a-Al2O3 (7.2 OH/nm²), reaction C4H4N* + H* → pyrrole at a full inhibitor layer of pyrrole (bound by pyrrole + OH* → C4H4N* + H2O; 2.7 per nm²), 1.11 nm² cell by r2SCAN+rVV10 (remark: one patch of a glass that a learned potential made; the slab has a lower form) => Bader charge of the reacting Al atom at the transition state 2.58 e, Bader charge of the reacting O atom at the transition state -1.59 e, Bader charge of the reacting H atom at the transition state 0.57 e, Bader charge of the reacting N atom at the transition state -1.44 e